DFT results

MoIr (P-6m2) was studied in PBE, where its density of states within about 0.2 eV of the Fermi level equals 0.784 states/eV per atom and its mean Fermi velocity equals 5.781 10⁵ m/s.